With GGA-PBEsol, we obtain for A15 Ti3Ir [Pm-3n] (+1.2% isotropic strain within the (001) plane) (remark: without LO-TO splitting) a highest phonon wavenumber at q = 0 (without LO–TO splitting) of 330 cm-1.
With TM, we obtain for YTiC [P4/nmm] an atomic volume of 17.4 Å3/atom.